Simulation summary

Compound & Case & Method & Remark & Result \\
\hline
missing indium atom near the interface of In$_{0.5}$Ga$_{0.5}$As coherently grown on InP(001) & 6.7 Å into the InP from interface 1, at a site bonded to 4 P & HISS & one site in one model; a metastable level in HSE06; the defect moves or rebonds away from this site; the same calculation in HSE06 missed its lab check & Fermi level position above the In$_{0.5}$Ga$_{0.5}$As VBM where the stable charge state changes between +3 and +2 0.40 eV \\
As at the Ga site near the In$_{0.5}$Ga$_{0.5}$As(110) interface with Al$_2$O$_3$ on top & 5.0 Å into the In0.5Ga0.5As from interface 2, the lower (110) face of In0.5Ga0.5As against Al2O3, at a site bonded to 4 As & TASK & one site in one model; the same calculation in HSE06 missed its lab check & Fermi level position above the In$_{0.5}$Ga$_{0.5}$As VBM where the stable charge state changes between +2 and +1 0.03 eV; Fermi level position above the In$_{0.5}$Ga$_{0.5}$As VBM where the stable charge state changes between +1 and 0 0.40 eV \\